DFT results

r2SCAN gives InAl4BAs6 (Cm) a mean distance between the As site and its first-shell neighbors of 2.424 Å.